According to DFT-r2SCAN, rhombohedral InGaZnO4 (R3m) with Hf substituting for 11.1% of the Zn (1.4×10²¹ dopants per cm³) (crystal with Ga and Zn in separate layers, periodic array of neutral dopants, at the undoped r2SCAN lattice, site symmetry m) (remark: not checked against measurements; the cell's shape limits the site symmetry) has a mean nearest-neighbor distance of Hf of 2.033 Å, a shortest nearest-neighbor distance of Hf of 1.967 Å, a longest nearest-neighbor distance of Hf of 2.291 Å, a displacement of Hf from the lattice site of 0.05 Å and a mean nearest-neighbor distance of the replaced atom in the undoped host of 1.987 Å. At the DFT-r2SCAN level, ZnO (space group P63mc) doped with 2.6×10²¹ cm⁻³ Hf (6.25% of the Zn sublattice) (neutral dopants in a periodic supercell, lattice constants fixed at the undoped r2SCAN values, 3m site symmetry) (remark: not checked against measurements) shows a mean nearest-neighbor distance of Hf of 1.961 Å, a shortest nearest-neighbor distance of Hf of 1.955 Å, a longest nearest-neighbor distance of Hf of 1.963 Å, a displacement of Hf from the lattice site of 0.13 Å and a mean nearest-neighbor distance of the replaced atom in the undoped host of 1.973 Å. According to DFT-r2SCAN, InGaZnO4 (R3m) with Hf on 6.25% of the Ga sites (7.7×10²⁰ cm⁻³) (crystal with Ga and Zn in separate layers, periodic array of neutral dopants, at the undoped r2SCAN lattice, site symmetry 3m) (remark: not checked against measurements) has a mean nearest-neighbor distance of Hf of 2.002 Å, a shortest nearest-neighbor distance of Hf of 1.970 Å, a longest nearest-neighbor distance of Hf of 2.057 Å, a displacement of Hf from the lattice site of 0.01 Å and a mean nearest-neighbor distance of the replaced atom in the undoped host of 1.932 Å.